DFT results

At the RPBE level, a single Cu adatom on two layers of pseudomorphic Zn on Cu(111) (remark: not checked against measurements; the adatom is metastable, as it's lower once it enters or rearranges the surface; the added element's arrangement is assumed) shows a lowest-barrier direction's hop activation energy of 0.039 eV.
At the RPBE level, an individual Rh adatom on the (111) face of rhodium (remark: the same calculation in r2SCAN+rVV10 missed its lab check on barriers; functionals disagree on its spin) shows a lowest-barrier direction's hop activation energy of 0.126 eV.